Computed values

TcRb2CsO4 (I-4)
functional: HSE06
remark: without LO-TO splitting
highest phonon wavenumber at q = 0 (without LO–TO splitting): 819 cm⁻¹

BiAlCu (P63mc)
functional: PET-OMAD-S (machine-learned potential)
E_form: 0.13 eV/atom

CoIrRuW (Pmmm)
functional: PBEsol
lowest optical-branch frequency at the BZ center (negative for an imaginary mode): 98.38 cm⁻¹
total EPC strength λ: 0.259
electronic mean free path ℓ at room temperature: 12.85 nm

NiIrBa2O6 (Fm-3m)
functional: LDA
density of states within about 0.2 eV of the Fermi energy: 0.649 states/eV per atom
spin polarization ratio near the Fermi energy: 16.48 %
highest spin moment of any atom: 1.551 μ_B

TiHf2N (P63/mmc)
functional: HSE12s
mean atomic volume: 16.2 Å³ per atom

CuLi2KO2 (I4/mmm)
functional: r²SCAN
calculated E_gap: 2.85 eV

L12 TiPd3 (Pm-3m), -1.5% biaxial strain in the (111) plane
functional: SevenNet-l3i5 (machine-learned potential)
lowest optical-branch frequency at the BZ center (negative for an imaginary mode): 29.28 cm⁻¹

CdLiFrTeSe (C2221)
functional: r2SCAN+SOC
mean atomic volume: 32.6 Å³ per atom

NiBa (P63/mmc), on the lattice of BaPt
functional: MACE-MPA-0 (machine-learned potential)
lowest optical-branch frequency at the BZ center (negative for an imaginary mode): -50.31 cm⁻¹

MnK2Cl4Br2 (I4/mmm)
functional: RS-DDH
highest spin moment of any atom: 3.316 μ_B

TiHf2S3Se3 (P3m1)
functional: r2SCAN+rVV10
calculated E_gap: 0.42 eV

BaSi (Pnma)
functional: MS-PBEl
density of states within about 0.4 eV of the Fermi energy: 0.326 states/eV per atom

HgCaO2 (R-3m), +4.5% uniaxial strain along [11-20], other dimensions held
functional: r²SCAN
calculated minimum vertical band gap: 3.217 eV

rock-salt InSe
functional: TASK
density of states within about 0.2 eV of the Fermi energy: 0.449 states/eV per atom
average Fermi velocity: 8.689 10⁵ m/s

TaCs3S2Se2 (Fmm2)
functional: EV93
remark: doubtful
hole eff. mass (directional harmonic avg.): 2.434 m_e

Na2AuCoO4 (Cm), -0.75% biaxial strain in the (100) plane
functional: HSE06
longest Na bond length in the first coordination shell: 2.606 Å
out-of-plane strain normal to (100): 0.113 %